Calculated properties

K2NiF4-type Sr2MnO4 / r²SCAN / elongation of the Wulff polyhedron 1 / Wulff shape flatness 1.58 / area fraction of the dominant facet family in the Wulff shape 45 % / Wulff-shape surface energy Σγ_hkl A_hkl/ΣA_hkl 0.946 J/m² / formation energy of a 5 nm nanoparticle -2.667 eV/atom / sphericity Ψ of the equilibrium particle shape 0.85
ZnIn2SnP4 (space group I-42m) / r²SCAN+rVV10 / elongation of the Wulff polyhedron 1.04 / Wulff shape flatness 1 / area fraction of the dominant facet family in the Wulff shape 44 % / Wulff-shape surface energy Σγ_hkl A_hkl/ΣA_hkl 0.93 J/m² / formation energy of a 5 nm nanoparticle -0.123 eV/atom / sphericity Ψ of the equilibrium particle shape 0.946
Hg4 Mg1 Se5 (space group I-4m2) / r²SCAN+rVV10 / elongation of the Wulff polyhedron 1 / Wulff shape flatness 1.464 / Wulff-shape surface energy Σγ_hkl A_hkl/ΣA_hkl 0.33 J/m² / formation energy of a 5 nm nanoparticle -0.387 eV/atom / sphericity Ψ of the equilibrium particle shape 0.88
Ho3 Se2 Te2 (space group C2/m) / r²SCAN+rVV10 / elongation of the Wulff polyhedron 1.01 / Wulff shape flatness 1.21 / area fraction of the dominant facet family in the Wulff shape 60 % / Wulff-shape surface energy Σγ_hkl A_hkl/ΣA_hkl 0.58 J/m² / formation energy of a 5 nm nanoparticle -1.765 eV/atom / sphericity Ψ of the equilibrium particle shape 0.83
Al1 Na1 Se2 (space group I4/mcm) / r²SCAN+rVV10 / elongation of the Wulff polyhedron 2.75 / Wulff shape flatness 1 / area fraction of the dominant facet family in the Wulff shape 35 % / Wulff-shape surface energy Σγ_hkl A_hkl/ΣA_hkl 0.38 J/m² / formation energy of a 5 nm nanoparticle -1.130 eV/atom / sphericity Ψ of the equilibrium particle shape 0.85
Ba3 Nb2 O7 (space group I4/mmm) / r²SCAN+rVV10 / elongation of the Wulff polyhedron 1 / Wulff shape flatness 1.85 / area fraction of the dominant facet family in the Wulff shape 47 % / Wulff-shape surface energy Σγ_hkl A_hkl/ΣA_hkl 1.038 J/m² / formation energy of a 5 nm nanoparticle -3.003 eV/atom / sphericity Ψ of the equilibrium particle shape 0.85
Ru1 Si1 Zr1 (space group P-62m) / r²SCAN / elongation of the Wulff polyhedron 1 / Wulff shape flatness 1.09 / Wulff-shape surface energy Σγ_hkl A_hkl/ΣA_hkl 2.177 J/m² / formation energy of a 5 nm nanoparticle -0.713 eV/atom / sphericity Ψ of the equilibrium particle shape 0.94
As2 Ge1 Se4 (space group R-3m) / r²SCAN+rVV10 / elongation of the Wulff polyhedron 1 / Wulff shape flatness 1.77 / area fraction of the dominant facet family in the Wulff shape 39 % / Wulff-shape surface energy Σγ_hkl A_hkl/ΣA_hkl 0.257 J/m² / formation energy of a 5 nm nanoparticle -0.071 eV/atom / sphericity Ψ of the equilibrium particle shape 0.89
Ta3Te2 (space group I4/mmm) / r²SCAN+rVV10 / elongation of the Wulff polyhedron 1 / Wulff shape flatness 4.3 / area fraction of the dominant facet family in the Wulff shape 66 % / Wulff-shape surface energy Σγ_hkl A_hkl/ΣA_hkl 0.55 J/m² / formation energy of a 5 nm nanoparticle -0.151 eV/atom / sphericity Ψ of the equilibrium particle shape 0.67
La2 O2 Pb1 (space group I4/mmm) / r²SCAN+rVV10 / elongation of the Wulff polyhedron 1 / Wulff shape flatness 1.1 / Wulff-shape surface energy Σγ_hkl A_hkl/ΣA_hkl 0.775 J/m² / formation energy of a 5 nm nanoparticle -2.625 eV/atom
Co7 Mn1 (space group Fm-3m) / r²SCAN / elongation of the Wulff polyhedron 1 / Wulff shape flatness 1 / Wulff-shape surface energy Σγ_hkl A_hkl/ΣA_hkl 2.486 J/m² / formation energy of a 5 nm nanoparticle 0.215 eV/atom / sphericity Ψ of the equilibrium particle shape 0.97
As2 Te1 (space group P-3m1) / r²SCAN+D4 / elongation of the Wulff polyhedron 1 / Wulff shape flatness 1.59 / area fraction of the dominant facet family in the Wulff shape 50 % / Wulff-shape surface energy Σγ_hkl A_hkl/ΣA_hkl 0.26 J/m² / formation energy of a 5 nm nanoparticle 0.109 eV/atom / sphericity Ψ of the equilibrium particle shape 0.86
Al1 Ir4 Ta3 (space group P4/mmm) / r²SCAN / elongation of the Wulff polyhedron 1 / Wulff shape flatness 1.1 / area fraction of the dominant facet family in the Wulff shape 40 % / Wulff-shape surface energy Σγ_hkl A_hkl/ΣA_hkl 2.645 J/m² / formation energy of a 5 nm nanoparticle -0.453 eV/atom / sphericity Ψ of the equilibrium particle shape 0.95
Sc4As2O (space group I4/mmm) / r²SCAN+rVV10 / elongation of the Wulff polyhedron 1.18 / Wulff shape flatness 1 / Wulff-shape surface energy Σγ_hkl A_hkl/ΣA_hkl 1.15 J/m² / formation energy of a 5 nm nanoparticle -1.611 eV/atom / sphericity Ψ of the equilibrium particle shape 0.97 / A({001})/A_total from the Wulff construction 12.8 %
In1 Rb1 Te2 (space group I4/mcm) / r²SCAN+rVV10 / elongation of the Wulff polyhedron 1.64 / Wulff shape flatness 1 / area fraction of the dominant facet family in the Wulff shape 45 % / Wulff-shape surface energy Σγ_hkl A_hkl/ΣA_hkl 0.34 J/m² / formation energy of a 5 nm nanoparticle -0.797 eV/atom / sphericity Ψ of the equilibrium particle shape 0.93
hexagonal FeSn / r²SCAN / elongation of the Wulff polyhedron 1.05 / Wulff shape flatness 1 / area fraction of the dominant facet family in the Wulff shape 43 % / Wulff-shape surface energy Σγ_hkl A_hkl/ΣA_hkl 1.068 J/m² / formation energy of a 5 nm nanoparticle 0.226 eV/atom / sphericity Ψ of the equilibrium particle shape 0.93
Cs2 I6 Li1 Ru1 (space group P-3m1) / r²SCAN+rVV10 / elongation of the Wulff polyhedron 1.3 / Wulff shape flatness 1 / Wulff-shape surface energy Σγ_hkl A_hkl/ΣA_hkl 0.20 J/m² / formation energy of a 5 nm nanoparticle -0.989 eV/atom
Ba4Nb3O10 (space group I4/mmm) / r²SCAN / elongation of the Wulff polyhedron 1 / Wulff shape flatness 2.242 / area fraction of the dominant facet family in the Wulff shape 54 % / Wulff-shape surface energy Σγ_hkl A_hkl/ΣA_hkl 0.82 J/m² / formation energy of a 5 nm nanoparticle -2.969 eV/atom / sphericity Ψ of the equilibrium particle shape 0.80
Ge1 In1 Se3 (space group P-31m) / r²SCAN+rVV10 / elongation of the Wulff polyhedron 1 / Wulff shape flatness 3.3 / area fraction of the dominant facet family in the Wulff shape 56 % / Wulff-shape surface energy Σγ_hkl A_hkl/ΣA_hkl 0.28 J/m² / formation energy of a 5 nm nanoparticle -0.442 eV/atom / sphericity Ψ of the equilibrium particle shape 0.75
cubic perovskite BaMoO3 / r²SCAN / elongation of the Wulff polyhedron 1 / Wulff shape flatness 1 / Wulff-shape surface energy Σγ_hkl A_hkl/ΣA_hkl 1.351 J/m² / formation energy of a 5 nm nanoparticle -2.503 eV/atom / sphericity Ψ of the equilibrium particle shape 0.97
Nb2CoGa3 (space group P63/mmc) / r²SCAN / elongation of the Wulff polyhedron 1.25 / Wulff shape flatness 1 / area fraction of the dominant facet family in the Wulff shape 33 % / Wulff-shape surface energy Σγ_hkl A_hkl/ΣA_hkl 1.94 J/m² / formation energy of a 5 nm nanoparticle -0.166 eV/atom / sphericity Ψ of the equilibrium particle shape 0.97
SrUO3 (space group Pnma) / r²SCAN / elongation of the Wulff polyhedron 1.001 / Wulff shape flatness 1 / Wulff-shape surface energy Σγ_hkl A_hkl/ΣA_hkl 0.78 J/m² / formation energy of a 5 nm nanoparticle -3.314 eV/atom
Sn1 Ta1 Ti2 (space group Cmcm) / r²SCAN / elongation of the Wulff polyhedron 1.14 / Wulff shape flatness 1.102 / area fraction of the dominant facet family in the Wulff shape 34 % / Wulff-shape surface energy Σγ_hkl A_hkl/ΣA_hkl 1.86 J/m² / formation energy of a 5 nm nanoparticle -0.031 eV/atom / sphericity Ψ of the equilibrium particle shape 0.94
Pt1 V5 (space group C2/m) / r²SCAN / elongation of the Wulff polyhedron 1.03 / Wulff shape flatness 1.03 / Wulff-shape surface energy Σγ_hkl A_hkl/ΣA_hkl 2.85 J/m² / formation energy of a 5 nm nanoparticle -0.025 eV/atom / sphericity Ψ of the equilibrium particle shape 0.96